Simulation summary

[r2SCAN] substitutional Hf_Si near the interface of HfO2 with an Si(001) substrate, 2.7 Å into the Si from interface 2, the lower (001) face of Si against HfO2, at a site bonded to 4 Si, Fermi level at the VBM of Si, against hcp Hf and Si (remark: one site in one model; includes a wider rearrangement of the stack; its depth differs with its charge; not checked against measurements): defect formation energy E_f for q = +2 = 2.64 eV